the gas-phase oxidative addition RuCl2(CO)2 + CH3CH2I → Ru(C2H5)Cl2I(CO)2; ωB97X-D3(BJ); activation entropy ΔS‡ at 298 K and 1 bar for the singlet pathway from isolated reactants -193.5 J/(mol K); ZPE contribution to ΔH‡ relative to the separated reactants on the singlet surface 2.1 kJ mol⁻¹
the gas-phase protolysis SiF(NH2)3 + NH3 → Si(NH2)4 + HF; ωB97X-D3(BJ); activation entropy ΔS‡ at 298 K and 1 bar for the singlet pathway from isolated reactants -169.8 J/(mol K); ZPE contribution to ΔH‡ relative to the separated reactants on the singlet surface 7.3 kJ mol⁻¹
the gas-phase protolysis BCl2OH + H2O → BCl(OH)2 + HCl; ωB97X-D3(BJ); activation entropy ΔS‡ at 298 K and 1 bar for the singlet pathway from isolated reactants -151.7 J/(mol K); ZPE contribution to ΔH‡ relative to the separated reactants on the singlet surface 0.1 kJ mol⁻¹
gas-phase abstraction channel Co(tmeda)Cl2 + OH → Co(CH3N(CH3)CH2CHN(CH3)CH3)Cl2 + H2O, tmeda: tetramethylethylenediamine; ωB97X-D3(BJ) (remark: spin-contaminated); ΔS‡ for the triplet channel referenced to the isolated reactants (T = 298 K, p = 1 bar) -135.2 J/(mol K); vibrational zero-point energy of the triplet transition state relative to that of the isolated reactants -8.2 kJ mol⁻¹
metathesis reaction RhF6 + TiCl4 → RhClF5 + TiCl3F in the gas phase; ωB97X-D3(BJ); entropy of activation ΔS‡ at 298 K and 1 bar for the quartet path, measured from the separated reactants -139.1 J/(mol K); zero-point term in ΔH‡ for the quartet pathway, referenced to separated reactants -0.3 kJ mol⁻¹
gas-phase reaction SiCl4 + PH3 → PH2SiCl3 + HCl; ωB97X-D3(BJ); activation entropy ΔS‡ at 298 K and 1 bar for the singlet pathway from isolated reactants -126.9 J/(mol K); ZPE contribution to ΔH‡ relative to the separated reactants on the singlet surface 1.9 kJ mol⁻¹
homogeneous gas reaction Ta(CH3)3Cl2 + CH3 → Ta(CH2)(CH3)2Cl2 + CH4 (abstraction route); ωB97X-D3(BJ); ΔS‡(298 K, 1 bar) relative to separated reactants on the doublet surface -120.2 J/(mol K); ZPE(TS) − ΣZPE(isolated reactants) for the doublet path -1.3 kJ mol⁻¹
vapor-phase abstraction reaction of RhH(CO)4 with oxygen atoms producing Rh(CO)4 and OH; ωB97X-D3(BJ); ΔS‡ for the triplet channel referenced to the isolated reactants (T = 298 K, p = 1 bar) -94.9 J/(mol K); vibrational zero-point energy of the triplet transition state relative to that of the isolated reactants -1.0 kJ mol⁻¹
gas-phase reaction MoOCl4 + CH3C(O)OH → MoO(CH3C(O)O)Cl3 + HCl; ωB97X-D3(BJ); activation entropy ΔS‡ at 298 K and 1 bar for the singlet pathway from isolated reactants -163.9 J/(mol K); ZPE contribution to ΔH‡ relative to the separated reactants on the singlet surface -7.9 kJ mol⁻¹
gas-phase oxygen transfer TaHCp2 + N2O → TaH(O)Cp2 + N2; ωB97X-D3(BJ); activation entropy ΔS‡ at 298 K and 1 bar for the singlet pathway from isolated reactants -175.6 J/(mol K); ZPE contribution to ΔH‡ relative to the separated reactants on the singlet surface 3.9 kJ mol⁻¹
reaction MoF5(g) + SiH2Cl2(g) → Mo(SiHCl2)F4(g) + HF(g); ωB97X-D3(BJ); ΔS‡(298 K, 1 bar) relative to separated reactants on the doublet surface -173.1 J/(mol K); ZPE(TS) − ΣZPE(isolated reactants) for the doublet path -2.6 kJ mol⁻¹
the gas-phase oxidative addition Ru(cod)(CO)2 + SiH2Cl2 → Ru(SiH2Cl)(cod)Cl(CO)2, cod: 1,5-cyclooctadiene; ωB97X-D3(BJ); activation entropy ΔS‡ at 298 K and 1 bar for the singlet pathway from isolated reactants -204.6 J/(mol K); ZPE contribution to ΔH‡ relative to the separated reactants on the singlet surface 7.0 kJ mol⁻¹
the gas-phase abstraction Ni(dmap)2 + CH3 → Ni(CH3N(CH2)CH2CH(CH3)O)(dmap) + CH4, dmap: 1-dimethylamino-2-propoxide; ωB97X-D3(BJ) (remark: spin-contaminated); ΔS‡(298 K, 1 bar) relative to separated reactants on the doublet surface -131.1 J/(mol K); ZPE(TS) − ΣZPE(isolated reactants) for the doublet path -3.1 kJ mol⁻¹
gas-phase reaction CoCp(CO)2 + Si(OH)(OSiH3)3 → Co(OH)(CO)2 + Si(OSiH3)3(cyclo[CHCHCHCHCH]), second reactant: a molecular model of a lone silanol; surface modeled: silica; ωB97X-D3(BJ) (remark: another of the model's groups binds in the highest saddle, which may lie too low); ΔS‡ for the triplet channel referenced to the isolated reactants (T = 298 K, p = 1 bar) -221.7 J/(mol K); vibrational zero-point energy of the triplet transition state relative to that of the isolated reactants -3.2 kJ mol⁻¹
gas-phase abstraction SiH(N(CH3)2)3 + NH2 → SiH(N(CH2)(CH3))(N(CH3)2)2 + NH3; ωB97X-D3(BJ); ΔS‡(298 K, 1 bar) relative to separated reactants on the doublet surface -135.9 J/(mol K); ZPE(TS) − ΣZPE(isolated reactants) for the doublet path -0.2 kJ mol⁻¹
gas-phase abstraction Ru(cod)(CO)3 + H → Ru(cyclo[CH2CH2CHCHCH2CHCHCH])(CO)3 + H2, cod: 1,5-cyclooctadiene; ωB97X-D3(BJ); ΔS‡(298 K, 1 bar) relative to separated reactants on the doublet surface -95.7 J/(mol K); ZPE(TS) − ΣZPE(isolated reactants) for the doublet path -7.1 kJ mol⁻¹
the gas-phase reaction Mo((CH3)3CN)2(N(CH3)2)2 + SiH3OH → Mo((CH3)3CN)2(N(CH3)2)(OSiH3) + HN(CH3)2, second reactant: a molecular model of a lone silanol, in its smallest model; surface modeled: silica; ωB97X-D3(BJ); activation entropy ΔS‡ at 298 K and 1 bar for the singlet pathway from isolated reactants -206.3 J/(mol K); ZPE contribution to ΔH‡ relative to the separated reactants on the singlet surface 1.1 kJ mol⁻¹
homogeneous gas reaction in which Pt(CH3)2(CO) oxidatively adds SiH2Cl2 to afford Pt(SiH2Cl)(CH3)2Cl(CO); ωB97X-D3(BJ); activation entropy ΔS‡ at 298 K and 1 bar for the singlet pathway from isolated reactants -191.2 J/(mol K); ZPE contribution to ΔH‡ relative to the separated reactants on the singlet surface 6.3 kJ mol⁻¹
homogeneous gas reaction Si(OCH3)4 + CH3 → Si(OCH2)(OCH3)3 + CH4 (abstraction route); ωB97X-D3(BJ); ΔS‡(298 K, 1 bar) relative to separated reactants on the doublet surface -131.2 J/(mol K); ZPE(TS) − ΣZPE(isolated reactants) for the doublet path -2.5 kJ mol⁻¹
gas-phase reaction Sn(CH3)4 + CH3OH → Sn(CH3O)(CH3)3 + CH4; ωB97X-D3(BJ); activation entropy ΔS‡ at 298 K and 1 bar for the singlet pathway from isolated reactants -152.1 J/(mol K); ZPE contribution to ΔH‡ relative to the separated reactants on the singlet surface -6.5 kJ mol⁻¹